At the DFT-r2SCAN level, MnPt4Ni5 in P4/m shows a N(E) within ~0.2 eV of EF of 0.869 states/eV per atom, a spin polarisation near the Fermi level of -56.54 % and a highest spin magnetic moment among all atomic sites of 3.853 μ_B.
At the MACE-MPA-0+D3(BJ) (machine-learned potential) level, the neutral Te vacancy in PtGeTe in P213 (24-atom cell, from the pure elements) shows a defect formation energy of 2.65 eV.
At the DFT-r2SCAN level, Fe replacing Ni in Y2Ni2Ga in Immm (1 in 12) (remark: doubtful) shows a net spin magnetisation per cell of 2.704 μ_B.
At the r²SCAN+rVV10 level, SnSb4Se7 in P-3m1 shows an a-axis length of 4.058 Å and a cell parameter along the c axis of 22.74 Å.
At the DFT-PBEsol level, Bi replacing Te (site 2 of 3) in ordered Cd0.5Zn0.5Se0.25Te0.75 in P3m1 (1 in 12) (remark: doubtful: the moment doesn't fit the electron count, so bands are partly filled on this k-mesh) shows a net spin magnetisation per cell of 0.667 μ_B and a highest spin magnetic moment among all atomic sites of 0.145 μ_B.
According to DFT-PBEsol, the neutral In vacancy (site 2 of 3) in Sr2AuIn3 in Cm (24-atom cell, from the pure elements) has a defect formation energy of 1.44 eV.
According to DD-r²SCANH, P replacing O (site 1 of 4) in ordered LaTa0.5Nb0.5O4 in P2 (6.25% P) (remark: doubtful) has a theoretical largest gap near EF of 2.026 eV.
According to DFT-PBEsol, the neutral Ba vacancy in BaTeI in C2/m (30-atom cell, from the pure elements) has a defect formation energy of 5.06 eV.
According to rev-vdW-DF2, Y2PtSi in Amm2 (remark: doubtful: it includes the strain energy of another functional's geometry) has a ΔHf of -1.07 eV per atom.
At the DFT-HSE06 level, B replacing C (site 2 of 5) in Si8C7Ge in Pmm2 (1 in 14) shows a substitution energy of 0.18 eV.
At the PET-MAD-S 1.6 (machine-learned potential) level, Pt4CuGa in C2/m shows a lowest zone-centre optic mode frequency (negative when imaginary) of 60.20 cm⁻¹.
According to DFT-r2SCAN, a (100)-oriented V3Cu surface in Cmmm (9.2 Å film) has a theoretical band gap Eg of 0.00 eV.
At the DFT-r2SCAN level, a (010)-oriented cementite-type Cr3C surface (6.6 Å film) (remark: doubtful) shows a net magnetization of 0.47 Bohr magnetons per atom.
According to DFT-PBEsol, Ga substituting for Pd in PdIn in Pm-3m (1 in 16) has a N(E) within ~0.4 eV of EF of 0.344 states/eV per atom.
According to DFT-r2SCAN, N replacing O (2-fold site) in NaBiHf2O6 in R3 (1 in 18) has a net spin magnetisation per cell of 1 μ_B and a highest spin magnetic moment among all atomic sites of 0.474 μ_B.
According to DFT-r2SCAN, a (11-20)-oriented La2FePdO6 surface in R-3 (5.6 Å film) (remark: not the ground state) has a CBM depth below vacuum of 4.99 eV.